Ba(IO₃)F [#14] / r2SCAN+rVV10 / F 2p orbital occupancy per atom 5.8 / occupied F 2p band center relative to the valence band maximum -1.97 eV
SrS₃O₁₀ [#14] / r²SCAN / S 3p orbital occupancy per atom 1.4 / occupied S 3p band center relative to the valence band maximum -6.45 eV / O 2p orbital occupancy per atom 4.8 / occupied O 2p band center relative to the valence band maximum -2.98 eV
RhIr(BO₃)₂ [#148] / r²SCAN / Rh 4d orbital occupancy per atom 7.3 / occupied Rh 4d band center relative to the valence band maximum -2.58 eV / Ir 5d orbital occupancy per atom 7.1 / occupied Ir 5d band center relative to the valence band maximum -2.34 eV / B 2p orbital occupancy per atom 1.0 / occupied B 2p band center relative to the valence band maximum -6.98 eV
Y3Pd4Ge6 [P21/m] / r²SCAN / Ge 4p orbital occupancy per atom 2.8 / occupied Ge 4p band center relative to the Fermi level -3.42 eV
CsCrVCl₆ [#149] / r2SCAN+U+rVV10 / Cl 3p orbital occupancy per atom 5.5 / occupied Cl 3p band center relative to the valence band maximum -3.68 eV
Sc₂Co₂In [#65] / r²SCAN / In 5p orbital occupancy per atom 2.5 / occupied In 5p band center relative to the Fermi level -2.31 eV
K₂Sn₂S₅ [#15] / r2SCAN+rVV10 / K 3p orbital occupancy per atom 6.0 / occupied K 3p band center relative to the valence band maximum -12.71 eV / Sn 5s orbital occupancy per atom 1.2 / occupied Sn 5s band center relative to the valence band maximum -7.71 eV / Sn 5p orbital occupancy per atom 2.0 / S 3p orbital occupancy per atom 4.8
TlPd₂Se₃ [#164] / r²SCAN / Tl 6s orbital occupancy per atom 1.8 / occupied Tl 6s band center relative to the valence band maximum -5.24 eV / Tl 6p orbital occupancy per atom 1.1 / Pd 4d orbital occupancy per atom 8.9 / occupied Pd 4d band center relative to the valence band maximum -3.32 eV / Se 4p orbital occupancy per atom 4.3